DFT results

Formula	Space group	Case	Theory	Remark	d_min(Sr–first shell) [Å]	Longest Sr–X distance (X = first-shell neighbor) [Å]
SrCaTi2O6	P4mm	+3.6% biaxial strain in the (001) plane, other dimensions held	GGA-PBEsol	doubtful	2.632	3.030
Sr4ScNbO8	C2/m, monoclinic	-	GGA-PBE	-	2.399	3.002
Sr6Ru2ZnO12	C2/m, monoclinic	-	GGA-PBEsol	-	2.380	2.891
Sr2TiRuO6	I4/m, tetragonal	biaxial ε∥ = -0.8%, (001) plane	GGA-PBEsol	doubtful: the run may have ended in a false, metastable or unconverged electronic or spin state	2.649	2.854
SrPSe3	P21/c	-	GGA-PBE	-	3.201	3.386